First-principles data

Task: estimate the a collision-limit estimate on ωB97M(2)//PBE0-D3(BJ) result for the gas-phase reaction AlCl(OH)2 → Al(OH)2 + Cl (remark: not checked against measurements).
Answer: log10 k$_∞$ (s⁻¹), upper bound, 200 °C -37.9, log10 k$_∞$ (s⁻¹), upper bound, 300 °C -28.4 and log10 k$_∞$ (s⁻¹), upper bound, 400 °C -21.7

Task: estimate the ωB97M-V/SMD//B3LYP-D4 result for the breaking of the In-Sb bond in a cluster model of InSb, In(OH)$_2$(H$_2$O)-SbH$_2$, on reaction with HBr in the aqueous phase (3 more waters included explicitly, 1 mol dm⁻³ etchant with its components already associated, proceeds directly with no adduct) (remark: this method missed its lab check; a lower path may exist; the metal has fewer neighbors than in many solids, so may react far more easily than its film; the metal may hold too few waters; ωB97M-V's barriers on metals are below measured ones).
Answer: overall free-energy barrier ΔG‡ (25 °C, largest climb from the reactants or any earlier minimum, even an off-pathway one) 145.9 kJ mol⁻¹ and base-10 logarithm of the per-bond Eyring rate in s⁻¹ at 25 °C and a pre-associated etchant concentration of 1 mol L⁻¹ -12.8

Task: estimate the r2SCAN meta-GGA result for an O vacancy near the interface of amorphous HfO2 on amorphous InGa3Zn2O8 (6.3 Å into the amorphous InGa3Zn2O8 from interface 1) (remark: one site in one model; a metastable level in HSE06; the glass itself may hold the carrier; the same calculation in HSE06 missed its lab check).
Answer: E(+1/0) − E$_V$, with E$_V$ of amorphous InGa$_3$Zn$_2$O$_8$ 0.59 eV

Task: estimate the r2SCAN molecular dynamics result for the recoil ejection of SiCl from the surface of Si(100)(2×1) with H–Si–Si–H dimers after replacement of H by Cl to a coverage of 3.4 × 10¹⁴ atoms/cm² (1.18 nm² cell, 0 K, one simulation of a 10.13 eV kick along the outward normal to the whole SiCl unit, which is anchored by 3 Si-Si bonds and whose Si sits 1.96 Å below the top atom).
Answer: change in potential energy ΔU at t = 9.46 fs 0.97 eV, change in potential energy ΔU at t = 19.61 fs 2.87 eV, change in potential energy ΔU at t = 32.69 fs 4.94 eV, change in potential energy ΔU at t = 47.8 fs 6.16 eV, change in potential energy ΔU at t = 65.4 fs 6.91 eV and change in potential energy ΔU at t = 85.2 fs 7.17 eV

Q: What does r2SCAN meta-GGA give for mercury on the silicon site (Hg$_{\mathrm{Si}}$) in zincblende Si$_{0.5}$Ge$_{0.5}$ (atomically ordered alloy, net magnetization 3 μB/cell (q = +1), 2 μB/cell (q = 0)) (remark: the spin is unsure; a lower electronic state was found; one charge would lose its carrier to a band; such values missed their lab check)?
A: The reorganisation energy λ for q = +1, starting at the q = 0 equilibrium geometry is 0.04 eV, the Huang–Rhys factor for lattice relaxation after the charge-state change 0 → +1, evaluated in charge state +1 is 1.8, the 1D effective phonon energy ħΩ, charge +1, +1/0 CCD is 22 meV, the reorganisation energy λ for q = 0, starting at the q = +1 equilibrium geometry is 0.04 eV, the Huang–Rhys factor for lattice relaxation after the charge-state change +1 → 0, evaluated in charge state 0 is 1.9 and the 1D effective phonon energy ħΩ, charge 0, +1/0 CCD is 23 meV.

Q: What does HSE06-D3(BJ)//r2SCAN+rVV10 give for the reaction PH3(g) → PH2* + H* (dissociative adsorption; PH2 goes to the Ga atom and H to the As atom) at a threefold atom at the trench's edge and the dimer atom that it bears (bare Ga and bare As) on clean GaAs(001)-β2(2×4) (2.55 nm² cell) (remark: not checked against measurements)?
A: The adsorption energy prior to reaction, negative for binding is -0.97 eV and the reaction energy relative to the separated reactants is -0.94 eV.

Q: What does HSE06 hybrid DFT give for the fluorine interstitial paired with the hydrogen interstitial (F$_{\mathrm{i}}$–H$_{\mathrm{i}}$) in m-hafnium oxide (charge +1, spin 1/2, about C1 symmetry, nucleus: F with 2 O at 2.12 to 2.29 Å and 3 Hf at 2.22 to 2.48 Å, part of the defect, 2.12 Å from the atom with the most spin) (remark: in a test radical the isotropic part was over 25% off the all-electron value)?
A: The smallest-magnitude principal value of the ¹⁹F hyperfine tensor is 170 MHz, the ¹⁹F principal hyperfine coupling constant (intermediate in magnitude) is 174 MHz, the largest-magnitude principal value of the ¹⁹F hyperfine tensor is 633 MHz and the core-polarization contribution to the isotropic ¹⁹F hyperfine constant is -105 MHz.

Task: estimate the transition-state theory on PBEsol with r2SCAN+rVV10's prefactor result for a single Ru adatom on Cu(110) under 3% of biaxial compression (remark: not checked against measurements; the adatom is metastable, as it's lower once it enters or rearranges the surface; the prefactor is assumed, and may be tenfold off).
Answer: site-exchange rate per path with a top-layer atom, 25 °C 2.3e+09 s⁻¹, site-exchange rate per path with a top-layer atom, 100 °C 9.5e+09 s⁻¹, site-exchange rate per path with a top-layer atom, 250 °C 4.7e+10 s⁻¹ and site-exchange rate per path with a top-layer atom, 400 °C 1.2e+11 s⁻¹